{"compound": "(Li, Sc)-codoped w-ZnO with Li on 25% and Sc on 25% of cation sites", "system": "stress-free, one quasi-random Zn24Li12Sc12O48 cell", "method": "r²SCAN+rVV10", "remark": "not checked against measurements", "longitudinal wave velocity along the c axis at constant electric displacement [km/s]": 5.93}
{"compound": "(Ca, Hf)-codoped w-AlN with Ca on 8.33% and Hf on 8.33% of cation sites", "system": "(0001) film at +3% biaxial strain, one quasi-random Al40Ca4Hf4N48 cell", "method": "PBEsol", "remark": "not checked against measurements", "longitudinal wave velocity along the c axis at constant electric displacement [km/s]": 8.07}
{"compound": "(B, Y)-codoped w-AlN with B on 16.7% and Y on 16.7% of cation sites", "system": "stress-free, one quasi-random Al32B8Y8N48 cell", "method": "HSE06", "longitudinal wave velocity along the c axis at constant electric displacement [km/s]": 9.21}
{"compound": "(Ga, Lu)-codoped w-AlN with Ga on 8.33% and Lu on 8.33% of cation sites", "system": "stress-free, one quasi-random Al40Ga4Lu4N48 cell", "method": "LDA", "longitudinal wave velocity along the c axis at constant electric displacement [km/s]": 9.01}
{"compound": "wurtzite AlN with O on 12.5% of the anion sites and compensating vacancies on 4.17% of the cation sites", "system": "stress-free, Al46N42O6 cell", "method": "r²SCAN+rVV10", "longitudinal wave velocity along the c axis at constant electric displacement [km/s]": 10.77}
{"compound": "(Zn, Si)-codoped w-AlN with Zn on 8.33% and Si on 8.33% of cation sites", "system": "(0001) film at -3% biaxial strain, one quasi-random Al40Zn4Si4N48 cell", "method": "LDA", "remark": "not checked against measurements", "longitudinal wave velocity along the c axis at constant electric displacement [km/s]": 11.18}
{"compound": "(Sr, Hf)-codoped w-GaN with Sr on 4.17% and Hf on 4.17% of cation sites", "system": "stress-free, one quasi-random Ga44Sr2Hf2N48 cell", "method": "PBEsol", "remark": "not checked against measurements", "longitudinal wave velocity along the c axis at constant electric displacement [km/s]": 7.24}
{"compound": "(Mg, Ti)-codoped w-Al0.75Sc0.25N with Mg on 8.33% and Ti on 8.33% of cation sites", "system": "stress-free, one quasi-random Al28Sc12Ti4Mg4N48 cell", "method": "r2SCAN", "longitudinal wave velocity along the c axis at constant electric displacement [km/s]": 8.67}
{"compound": "wurtzite GaN with substitutional Be on 6.25% of cations, charge-compensated by N vacancies on 2.08% of the N sublattice", "system": "stress-free, one quasi-random Ga45Be3N47 cell", "method": "r²SCAN+rVV10", "remark": "not checked against measurements", "longitudinal wave velocity along the c axis at constant electric displacement [km/s]": 8.11}
{"compound": "wurtzite GaN with Zn on 8.33% of the cation sites and Sn on 8.33% of the cation sites", "system": "stress-free, one quasi-random Ga40Zn4Sn4N48 cell", "method": "LDA", "remark": "not checked against measurements", "longitudinal wave velocity along the c axis at constant electric displacement [km/s]": 7.73}
{"compound": "wurtzite AlN alloyed with La at 33.3% of the cation sites", "system": "(0001) film at -1% biaxial strain, one quasi-random Al32La16N48 cell", "method": "LDA", "remark": "not checked against measurements", "longitudinal wave velocity along the c axis at constant electric displacement [km/s]": 7.09}
{"compound": "wurtzite GaN with Ca on 4.17% of the cation sites and Ti on 4.17% of the cation sites", "system": "stress-free, one quasi-random Ga44Ca2Ti2N48 cell", "method": "PBEsol", "remark": "not checked against measurements", "longitudinal wave velocity along the c axis at constant electric displacement [km/s]": 7.65}